Compound & System & Method & Remark & Ionization potential [eV] \\
\hline
PbO2 & sheet & r2SCAN & - & 8.6 \\
W2SSe3 & sheet & LDA & doubtful & 5.3 \\
WMoO4 & sheet & LDA & - & 6.9 \\
GeSb$_{2}$Se$_{4}$ & nanosheet & HSE03 & doubtful: the step to a band edge, which was taken from another method's bands, may not hold here & 5.0 \\
MoSeTe & nanosheet, both in-plane lattice constants changed by +1.5% & PBE & doubtful & 5.5 \\
Mo$_{2}$S$_{6}$W & nanosheet & LDA & - & 6.1 \\
OPb & nanosheet & PBE & - & 4.5 \\
S$_{2}$Ti & nanosheet & r2SCAN & - & 6.1 \\